[r²SCAN with HSE06 band edges] Al3InP4 [P-43m], Sb on the Al site, atomically ordered alloy (remark: such peaks were too low in GaN): free-to-bound emission peak (radiative electron capture, initial q = +2) = 1.06 eV
[r²SCAN with HSE06 band edges] CaF2 [Fm-3m], Rh on Ca's site (remark: such peaks were too low in GaN): free-to-bound emission peak (radiative hole capture, initial q = -1) = 4.61 eV
[r²SCAN with HSE06 band edges] rhombohedral LaAlO3 [R-3c], interstitial Cu (remark: a lower state may be missing; such peaks were too low in GaN): free-to-bound emission peak (radiative electron capture, initial q = +2) = 1.83 eV
[r²SCAN+rVV10 with HSE06 band edges] CdMg3Te4 [P-43m], Au interstitial, atomically ordered alloy (remark: a lower state may be missing; such peaks were too low in GaN): free-to-bound emission peak (radiative hole capture, initial q = -1) = 1.52 eV
[r²SCAN with HSE06 band edges + a polaron self-interaction correction] ZrHfO4 [P-1], Li on the Zr site, atomically ordered alloy (remark: an unsure finite-size correction; a charge may not be stable; such peaks were too low in GaN): free-to-bound emission peak (radiative electron capture, initial q = -2) = 2.52 eV
[r²SCAN+rVV10 with HSE06 band edges] CdI2-type HfS2, Pd interstitial (remark: a lower state may be missing; a charge may not be stable; such peaks were too low in GaN): free-to-bound emission peak (radiative electron capture, initial q = +1) = 0.55 eV
[r²SCAN with HSE06 band edges] ZnMgO2 [Pmc2_1], Si on the O site, ordered alloy, lattice site 2a, coordination shell Mg ×2, Zn ×2 at avg. 1.98 Å (remark: an unsure finite-size correction; a charge may not be stable; such peaks were too low in GaN): free-to-bound emission peak (radiative hole capture, initial q = +3) = 1.43 eV
[r²SCAN with HSE06 band edges] AlGa7As8 [F-43m], Pb on the Al site, atomically ordered alloy (remark: such peaks were too low in GaN; this method missed its lab check on levels): free-to-bound emission peak (radiative hole capture, initial q = 0) = 1.18 eV